{"compound": "Na6GeTe", "space_group": "P-6m2", "method": "HSE06", "computed band gap [eV]": 0.00}